DFT results

low-density a-InGaZnO4 (ρ = 4.75 g/cm³), Ga atom (neighbours O at 1.87, 1.87 and 1.90 Å; H at 1.58 Å; nearest metal Ga at 2.81 Å; 1.58 Å from the defect) at an O vacancy holding one H (charge -1; as H on metal; the missing O was bonded to 1 Ga and 2 Zn; nearest metals Ga at 1.8 Å, Zn at 2.3 Å, Zn at 2.7 Å, In at 3.1 Å and Ga at 3.8 Å)
functional: DFT-r2SCAN
remark: not checked against measurements; a learned potential made the glass; metals trap two of the electrons, and in HSE06 such forms are almost never as stable as charge +1; without the cell's charged background, about 0.2 eV higher per unit of positive charge; with the core hole its sign may differ
Ga 1s XPS binding energy shift (initial-state approximation) referenced to the mean of all Ga sites in the defect-free film: 0.73 eV
initial-state Ga 1s core-level binding energy shift relative to the same atom in the defect-free structure: 0.34 eV